First-principles data

crystal	system	method	remark	result
a-HfO2 slab with 6.7 surface OH per nm²	reaction C2H3O2* + H2O → AcOH + OH* at a full inhibitor layer of acetic acid (bound by AcOH + OH* → C2H3O2* + H2O; 6.7 per nm²), 1.19 nm² cell, gas at 10 Pa	transition-state theory on rev-vdW-DF2//r²SCAN+rVV10	r2SCAN+rVV10 missed its lab check on layers' densities and losses; a lower path may exist; an unconfirmed saddle; one patch of a glass that a learned potential made; the top comes before the co-reactant splits; with estimated vibrations	Arrhenius parameter E_a for the rate constant from the adsorbed state at 250 °C 1.21 eV; log10 of the rate constant from the adsorbed state in s⁻¹ at 250 °C 3.0; log10 of the backward rate constant (s⁻¹) at 250 °C 9.8; log10 γ (γ = reaction probability per collision) at 250 °C -8.6
amorphous Al2O3 with 7.2 OH per nm²	reaction O-H* + MoO2Cl2 → O-MoO2Cl* + HCl at a full inhibitor layer of trimethoxy(phenyl)silane (bound by SiPh(OMe)3 + H* → SiC8H11O2* + CH4O; 1.8 per nm²), 1.11 nm² cell, gas at 10 Pa	transition-state theory on rev-vdW-DF2//r²SCAN+rVV10	not checked against measurements; one patch of a glass that a learned potential made; the slab has a lower form; with estimated vibrations	Arrhenius parameter E_a for the rate constant from the adsorbed state at 400 °C 0.85 eV; log10 of the rate constant from the adsorbed state in s⁻¹ at 400 °C 6.8; log10 of the backward rate constant (s⁻¹) at 400 °C 12.7; log10 γ (γ = reaction probability per collision) at 400 °C -8.0